[r2SCAN0] ZnMgSe2 in Cm, Cm order (remark: doubtful: it includes the strain energy of another functional's geometry): ΔE relative to the Pmc21 configuration = 2.632 meV per atom
[optPBE-vdW] TiNbCo2Cu in Ama2 (remark: doubtful: it includes the strain energy of another functional's geometry): ΔE relative to the Pmc21 configuration = -2.541 meV per atom